Task: estimate the EAM (force field) result for CoPt3 (P4/nmm, No. 129).
Answer: elastic constant C44 86.54 GPa, Poisson's ratio (Voigt–Reuss–Hill average) 0.381, polycrystalline P-wave velocity 4.140 km s⁻¹, isotropic aggregate VS 1.816 km s⁻¹ and Debye temperature from elastic wave velocities 253.5 K

Task: estimate the optB86b-vdW result for CsCuCoS2 (I-4m2).
Answer: DOS within ~0.2 eV of EF 0.812 states/eV per atom, spin polarization P close to the Fermi level -47.91 % and highest spin magnetic moment among all atomic sites 1.858 μB

Task: estimate the DFT (PBEsol) result for Ba2Cu4Sn2SeS5Te2 (P1, No. 1).
Answer: cell volume per atom 25.1 Å³/atom

Q: What does DFT (PBEsol) give for SrLaPd2As2 (Imm2, No. 44)?
A: The formation energy is -1.12 eV/atom.

Q: What does HSE06 hybrid DFT give for Sr3N2 (C2/m, No. 12) (ε_[100] = +1.5%, uniaxial)?
A: The theoretical minimum direct energy gap is 1.556 eV.

Q: What does r2SCAN meta-GGA give for Au12In3Sn (P4/mmm, No. 123)?
A: The cell volume per atom is 18.5 Å³/atom.

Q: What does DFT (PBEsol) give for AgCuAuSn (Pmmm, No. 47)?
A: The cell volume per atom is 16.9 Å³/atom.

Q: What does PET-OMAD-S+D3(BJ) (machine-learned potential) give for Be2HgSe3 (Cc, No. 9)?
A: The lowest optical phonon frequency at Γ (imaginary shown as negative) is 39.90 cm^-1.

Q: What does r2SCAN meta-GGA give for SnGeSe2 (Pmn21) (+1% uniaxial strain along [100], other dimensions held)?
A: The electron band mass is 0.32 mₑ.

Q: What does evGW@r2SCAN give for Ge2S3H2 (R-3, No. 148) (+0.75% isotropic strain within the (0001) plane)?
A: The theoretical bandgap energy is 5.21 eV.

Task: estimate the MS-B86bl result for ZrTaSn2Se8 (P2/m) (remark: doubtful: it includes the strain energy of another functional's geometry).
Answer: formation energy -0.62 eV/atom

Q: What does HSE06 hybrid DFT give for LiZrPdIn (P4/nmm, No. 129) (remark: doubtful: it includes the strain energy of another functional's geometry)?
A: The formation energy is -0.50 eV/atom.

Task: estimate the TM result for Mg4Sc2N (I4/mmm, No. 139).
Answer: cell volume per atom 20.5 Å³/atom

Task: estimate the EAM (force field) result for MgPdAu6 (I4/mmm, No. 139).
Answer: shear modulus (VRH average) 28.13 GPa, Young's modulus E in the Hill approximation 79.29 GPa, elastic constant C11 162.8 GPa, elastic constant C12 135.9 GPa, elastic constant C13 136.4 GPa and elastic constant C33 166.8 GPa

Task: estimate the DFT (PBEsol) result for Hf2MnIn (P4/mmm, No. 123).
Answer: Debye temperature from elastic wave velocities 256.8 K

Task: estimate the HSE06 hybrid DFT result for CaSeF (C2/m, No. 12).
Answer: theoretical bandgap energy 3.26 eV

Q: What does PET-OMat-S (machine-learned potential) give for Ni2CdZn2Se5 (I-4m2, No. 119)?
A: The formation energy is -0.43 eV/atom.

Task: estimate the PET-OMat-S (machine-learned potential) result for MgIn2SiTeSe3 (Cm, No. 8).
Answer: formation energy -0.53 eV/atom

Task: estimate the SG4 result for MoOBr2 (C2/m, No. 12) (+3.6% isotropic strain within the (100) plane).
Answer: DOS within ~0.2 eV of EF 0.432 states/eV per atom

Q: What does rev-vdW-DF2 give for BiSbS3 (C2/m, No. 12)?
A: The formation energy is -0.39 eV/atom.

Task: estimate the r2SCAN+D3(BJ) result for C8H6N2O2Se4 (P-1) (on the lattice of C8H6N2O2S4).
Answer: electron band mass 0.54 mₑ

Q: What does DFT (PBEsol) give for V3Ru2 (C2/m)?
A: The formation energy is -0.25 eV/atom.

Task: estimate the PET-OMat-S (machine-learned potential) result for Ga4Al3P4As3 (Imm2, No. 44).
Answer: shear modulus (VRH average) 43.43 GPa, Young's modulus E in the Hill approximation 108.1 GPa, Poisson's ratio (Voigt–Reuss–Hill average) 0.245, Vickers hardness predicted by an empirical model 6.558 GPa, polycrystalline P-wave velocity 5.807 km s⁻¹ and isotropic aggregate VS 3.375 km s⁻¹

Q: What does rev-vdW-DF2 give for α-N (Pa-3, No. 205)?
A: The lattice constant a is 5.503 Å, the mass density is 1.117 g cm⁻³, the mean nearest-neighbour distance is 1.111 Å, the minimum distance from N to its nearest neighbors is 1.111 Å and the longest center-to-vertex distance in the N coordination polyhedron is 1.111 Å.
As measured, it has a = 5.659 Å (α-N) and a density of 1.03 g/cm³ (solid, corrected to 0 K).